First-principles data

Formula & Space group & System & Theory & Remark & Result \\
\hline
tetragonal Ti$_2$HfZn & No. 139 & - & PET-OMat-S (machine-learned potential) & - & volume 18 Å³ per atom \\
monoclinic ordered Na$_{0.5}$Li$_{1.5}$SrS$_2$ & No. 8 & - & r2SCAN & - & mean electronic relative permittivity 3.866; long-wavelength refractive index (mean over directions) 1.966 \\
orthorhombic Cs$_2$Na$_2$TiTe$_4$ & No. 21 & - & LDA & - & theoretical smallest direct gap 1.295 eV \\
tetragonal BaPtGa$_3$ & No. 107 & - & r2SCAN & - & density 8.238 g/cm³; mean distance to the nearest neighbour 2.732 Å; lattice constant a 4.522 Å; lattice constant c 10.68 Å; mean distance from the Ga site to its first shell of neighbours 2.646 Å \\
cubic NaBaAs & No. 216 & - & r2SCAN & - & theoretical band gap 1.4 eV \\
hexagonal Nb$_4$VCN$_4$ & No. 187 & - & PBEsol & - & theoretical band gap 0.0 eV \\
tetragonal Nb$_3$MoRu$_2$ & No. 123 & - & LDA & - & theoretical band gap 0.0 eV \\
monoclinic In$_3$AsS$_3$ & No. 8 & +4.5% axial strain along [001] at fixed cross-section & HSE06 & without LO-TO splitting & highest zone-center phonon 348 cm⁻¹ \\
orthorhombic Sc$_2$AlN$_3$ & No. 71 & external pressure of 4 GPa & PBEsol & - & lattice constant a 3.042 Å; lattice constant b 4.384 Å; lattice constant c 9.096 Å; density 4.350 g/cm³; mean distance to the nearest neighbour 2.114 Å; shortest distance from N to its first shell of neighbours 2.081 Å \\
trigonal ordered AlAs$_{0.5}$Sb$_{0.5}$ & No. 156 & ε$_{biax}$ = -0.5% in the (0001) plane & HSE06 & - & theoretical smallest direct gap 1.007 eV \\
Cu7Ge & Fm-3m & - & PET-OMat-S (machine-learned potential) & - & longitudinal speed of sound in a polycrystal 4.519 km/s; transverse speed of sound in a polycrystal 2.167 km/s; elastic Debye temperature 314.4 K \\
NaBaAgVSe4 & I-4 & - & r2SCAN & - & volume 27 Å³ per atom \\
rhombohedral Cu$_2$SnCl$_6$ & No. 146 & - & HSE06+D3(BJ) & - & volume 22 Å³ per atom \\
trigonal BaSr$_2$HfSn$_2$O$_9$ & No. 156 & - & MACE-MPA-0 (machine-learned potential) & - & formation energy -2.7 eV per atom \\
orthorhombic ScZnGaSi & No. 47 & lattice fixed to that of ScZnGaAl & HSE06 & doubtful & mean Fermi velocity 6.916 10⁵ m/s \\
orthorhombic Ga$_2$Al$_4$N$_3$As$_3$ & No. 25 & - & r2SCAN & - & density 4.537 g/cm³; mean distance to the nearest neighbour 2.119 Å; lattice constant a 3.590 Å; lattice constant b 3.614 Å; lattice constant c 14.50 Å; mean distance from the N site to its 4 nearest neighbours 2.007 Å \\
VLi$_{2}$RbO$_{4}$ & #121 & using the KLi$_{2}$VO$_{4}$ cell parameters & HSE12+SOC & - & theoretical band gap 5.8 eV \\
trigonal NiCuAs$_2$ & No. 164 & - & HSE06 & - & volume 15 Å³ per atom \\
monoclinic B$_4$N$_2$AsP & No. 6 & external pressure of 1.5 GPa & r2SCAN & - & density of states within about 0.2 eV of the Fermi level 0.013 states/eV per atom \\
cubic Si$_4$GeC$_3$ & No. 215 & - & LAK & doubtful: it includes the strain energy of another functional's geometry & energy of mixing from SiC and SiGe in the F-43m structure 472.8 meV/atom \\
cubic Na$_2$AuCl & No. 225 & - & PBEsol & - & static dielectric constant 20 \\
rhombohedral CsKPdH$_2$ & No. 160 & - & PBEsol & - & elastic Debye temperature 130.0 K \\
monoclinic ordered MgPb$_2$Te$_{0.5}$S$_{0.5}$Se$_2$ & No. 12 & - & r2SCAN & - & lowest optical phonon at the zone centre (negative if imaginary) -48.99 cm⁻¹ \\
tetragonal TaPtZn$_2$ & No. 99 & - & PBEsol & without LO-TO splitting & highest zone-center phonon 209 cm⁻¹ \\
SnPbGe10 & Cm & - & r2SCAN & - & mean distance from Sn to its 4 nearest neighbours 2.603 Å; mean distance from Pb to its 4 nearest neighbours 2.655 Å \\
tetragonal AgCu & No. 129 & - & MS0 & doubtful: it relaxed to a cell whose proportions differ from the given one's by over 8% & volume 14 Å³ per atom \\
tetragonal ordered Mo$_{0.625}$W$_{0.375}$ & No. 123 & - & LDA & - & density of states within about 0.2 eV of the Fermi level 0.515 states/eV per atom \\
Y2SiTe & I41/amd & on the lattice of Y2SiSe & PBEsol & - & resistivity from phonons at 300 K (in the basal plane) 28.23 μΩ cm; resistivity from phonons at 300 K (along c) 26.15 μΩ cm; electron-phonon coupling constant λ 0.133; electrons' mean free path at 300 K 18.44 nm \\
trigonal HfNb$_2$Au$_9$ & No. 164 & - & MACE-MPA-0 (machine-learned potential) & - & shear modulus (Hill average) 19.27 GPa; Young's modulus (Hill average) 55.40 GPa; elastic constant C11 184.4 GPa; elastic constant C12 134.0 GPa; elastic constant C13 124.6 GPa; elastic constant C33 193.7 GPa \\
MgPtIn & F-43m & - & SOGGA & - & density of states within about 0.2 eV of the Fermi level 0.440 states/eV per atom; mean Fermi velocity 9.061 10⁵ m/s; shear modulus (Hill average) 24.39 GPa; Young's modulus (Hill average) 67.44 GPa; elastic constant C11 130.9 GPa; elastic constant C12 77.88 GPa \\
La2RuP & Amm2 & - & BEEF-vdW & - & density of states within about 0.2 eV of the Fermi level 0.804 states/eV per atom; mean Fermi velocity 2.631 10⁵ m/s \\
tetragonal HfPt$_5$Al$_4$ & No. 123 & - & r2SCAN & - & volume 15 Å³ per atom \\